formula; space group; system; functional; remark; result
hexagonal Al3Zn2Ba; P6/mmm; -; PET-OMAD-S (machine-learned potential); -; lowest ω_opt(Γ) (< 0 if imaginary) 96.78 cm^-1
monoclinic InCsCl2; C2/c; -; r2SCAN meta-GGA; -; E_form -1.62 eV per atom
orthorhombic Cu3La4Ge; Pmm2; +2.4% biaxial strain in the (001) plane, other dimensions held; GGA-PBEsol; without LO-TO splitting; top zone-centre optical mode 159 cm^-1
rhombohedral AlScO3; R3c; -; r2SCAN+D3(BJ); -; E_form -3.59 eV per atom